Crystal, Symmetry, Functional, Result
tetragonal KTl2NpF8, I-4m2, r²SCAN+U, "sizes of spin moments (with spin-orbit coupling, Np) 1.73 μB; net spin moment (with spin-orbit coupling) 1.89 μB per formula unit"
Rb2Au2SeS, Amm2, HSE06, calculated least direct gap 3.07 eV; calculated band gap with spin-orbit coupling 2.66 eV; calculated least direct gap with spin-orbit coupling 2.95 eV
CsNaOsO4, I-4, HSE06, calculated band gap 2.56 eV
orthorhombic MnNi2, Cmcm, r2SCAN, mean Bader charge (Mn) 0.61 e; mean Bader charge (Ni) -0.31 e
monoclinic Fr2Mg2Te3, C2/m, r²SCAN+rVV10, mean Bader charge (Fr) 0.77 e; mean Bader charge (Mg) 1.61 e; mean Bader charge (Te) -1.58 e
C3H7ClN6, C2/m, r²SCAN+rVV10, nearest neighbours (H–N) 1.01 Å; nearest neighbours (C–N) 1.32 Å; nearest neighbours (H–Cl) 2.18 Å
Tl2Sr(TeO3)2, C2/m, r²SCAN+rVV10 shifted to the HSE06 gap, refractive index at 589 nm (at 29° from c) 2.11; refractive index at 589 nm (along b) 2.23; refractive index at 589 nm (at 50° from a) 2.27
Fe3Pd13, Amm2, r2SCAN, shear modulus 60.7 GPa; Young's modulus 164 GPa; Poisson ratio 0.35; density 11.1 g/cm³; hydrostatic bulk modulus 182 GPa; universal anisotropy index 1.1
In2IrO6, Pnnm, r2SCAN, electron effective mass 2.90 electron masses
C13H8Cl2N6O2, P-1, r²SCAN+rVV10, "electrons per atom (filled shells, N 2p) 2.9; band centre from the valence band top (filled shells, N 2p) -5.28 eV; electrons per atom (filled shells, Cl 3p) 5.0; band centre from the valence band top (filled shells, Cl 3p) -3.18 eV"
tetragonal ScIr5Al4, P4/mmm, r2SCAN, mean Bader basin volume (Sc) 9.7 Å³; mean Bader basin volume (Ir) 22.9 Å³; mean Bader basin volume (Al) 4.2 Å³
Ti4TaNb2, P-1, r2SCAN, volume 17.6 Å³ per atom
monoclinic BaNbO2(AsO4), P2_1/c, r2SCAN, elastic constant (C46) -8.4 GPa
monoclinic V4O5F7, P2_1, r²SCAN+U, volume 12.3 Å³ per atom
orthorhombic Ag5Al3, Pmm2, r2SCAN, volume 16.5 Å³ per atom
tetragonal AcFe2PaO8, I-4m2, r²SCAN+U shifted to the HSE06 gap, calculated onset above band gap 0.37 eV; onset of direct absorption at 10 per μm 2.45 eV; direct absorption at 589 nm 0.00 per μm; efficiency of an ideal solar cell 0.5 μm thick by direct absorption 13.8 %
CuAs3O8, C2/m, r2SCAN, density 4.37 g/cm³
SrCo2(HAsO4)(AsO4)(OH)·H2O, P21/c, r²SCAN+U, energy above hull 0.0 meV/atom; density 4.29 g/cm³
C9H10N2OS, P21, r²SCAN+rVV10, electron density of states mass 4.5 m_e; effective density of conduction states at 300 K 2.4e+20 per cm³; distance to the next conduction band 0.32 eV; hole mass 6.2 m_e; hole density of states mass 6.2 m_e; effective density of valence states at 300 K 3.9e+20 per cm³
KAu4In2, I4/mcm, r2SCAN, "electrons per atom (filled shells, In 5p) 2.3; band centre from the Fermi level (filled shells, In 5p) -3.38 eV"
trigonal GdTbCu2O4, P-3m1, r2SCAN, nearest neighbours (Cu–O) 1.80 Å; nearest neighbours (Tb–O) 2.31 Å; nearest neighbours (Gd–O) 2.32 Å
La3LuBeS7, P63, r2SCAN, "electrons per atom (filled shells, S 3p) 4.7; band centre from the valence band top (filled shells, S 3p) -1.91 eV"
orthorhombic ordered Hg0.25Zn0.75Se, Pmn2_1, HSE06, calculated least direct gap 1.70 eV; calculated band gap with spin-orbit coupling 1.58 eV; calculated least direct gap with spin-orbit coupling 1.58 eV
LaAgSn2Te4, P2/m, r²SCAN+rVV10, elastic constant (C11) 68.1 GPa; elastic constant (C12) 28.9 GPa; elastic constant (C13) 41.7 GPa; elastic constant (C22) 74.4 GPa; elastic constant (C23) 39.4 GPa; elastic constant (C33) 71.6 GPa